Calculated properties

clean germanium (001) surface with a 2×1 reconstruction, reaction PH3(g) → PH2* + H* (dissociative adsorption) at neighbouring atoms of two dimers in one row (bare Ge and bare Ge), 2.56 nm² simulation cell by r²SCAN+rVV10 → P-Ge distance at the transition state (a bond that the reaction forms) 2.35 Å, H-Ge distance at the transition state (a bond that the reaction forms) 1.80 Å, P-H distance at the transition state (a bond that the reaction breaks) 1.81 Å, lower bound on the transition state's imaginary frequency 880 cm-1